Simulation summary

amorphous phase of InGaZnO4 (270 K/ps quench), In atom (bonded to 6 O; 3.77 Å from the defect) at interstitial H (charge -1; as H on metal; nearest metals Zn at 1.6 Å, Ga at 2.4 Å, Ga at 2.6 Å, Zn at 3.3 Å and Zn at 3.4 Å) | LAK on r2SCAN geometries (remark: such values missed their lab check, which had only other elements; a learned potential made the glass; usually not the lowest form at this charge; includes a lasting rearrangement of the glass) | ¹¹⁵In NMR quadrupolar coupling parameter C_Q 168 MHz